Simulation summary

| compound | symmetry | case | theory | Ce off-centering distance d_off [Å] |
|---|---|---|---|---|
| alpha-Al₂O₃ | R3̄c, No. 167 | Ce_Al center, defect charge of +1 | r²SCAN | 0.41 |